DFT results

Formula	Symmetry	Case	Theory	Remark	Calculated energy band gap [eV]
C2As2F12N2Te4	P21/c	at 1 GPa	HSE06+D3	-	2.16
CO₂-III	Cmce, No. 64	at 4 GPa	HSE06+D3	doubtful: two programs disagree under rVV10	8.61
G-phase MnAl₁₂	-	(001) in-plane biaxial strain of +0.75%	DFT-HSE06	-	0.00
LuRu₂BP	Cmcm, No. 63	-	AM05	-	0.00
Cs2SiF6	Fm-3m	-	sX-LDA	-	9.30
TaMn2S6	C2/m	no spin	vdW-DF-cx	-	0.00
Cs₂LiCrF₆	P3̄m1, No. 164	-	MS-B86bl	-	3.49
Ca₄ZnO₅	I4, No. 79	-	DFT-HSE06	-	4.81